Calculated properties

formula & symmetry & system & theory & Seebeck coefficient α with DOS-proportional scattering at an n-type carrier density of 10²⁰ cm⁻³ and 300 K [uV/K] & thermopower at p = 10²⁰ cm⁻³ and T = 300 K with a scattering rate proportional to the density of states [uV/K] \\
\hline
KAgAu$_{2}$Se$_{2}$ & C2/m, no. 12 & temperature: 300, doping: 20 & scattering in proportion to the density of states in r2SCAN with spin-orbit coupling & -51 & 48 \\
KAgTe & P4/nmm, no. 129 & temperature: 300, doping: 20 & scattering in proportion to the density of states in r2SCAN with spin-orbit coupling & -9 & 72 \\
SrB$_{2}$C$_{6}$ & P6/mmm, no. 191 & temperature: 300, doping: 20 & scattering in proportion to the density of states in r2SCAN with spin-orbit coupling & 6 & 5 \\
Sr2Sn & Fm-3m & temperature: 300, doping: 20 & scattering in proportion to the density of states in r2SCAN with spin-orbit coupling & -96 & 123 \\